Simulation summary

orthorhombic Zn$_2$Cu$_9$La$_3$ (Immm, No. 71)
functional: r2SCAN
principal EFG component V$_{zz}$ at the Zn site: 4.40 ×10²¹ V/m²
η of the EFG at Zn: 0.20
Zn quadrupolar coupling constant C$_Q$ (absolute value): 13.0 MHz
highest-frequency Zn NQR line: 3.87 MHz

orthorhombic GaAu$_6$Ba$_2$Ge (Immm, No. 71)
functional: r2SCAN
principal EFG component V$_{zz}$ at the Ba site: -0.78 ×10²¹ V/m²
η of the EFG at Ba: 0.37
Ba quadrupolar coupling constant C$_Q$ (absolute value): 4.45 MHz
highest-frequency Ba NQR line: 2.28 MHz
principal EFG component V$_{zz}$ at the Ga site: -3.89 ×10²¹ V/m²
η of the EFG at Ga: 0.40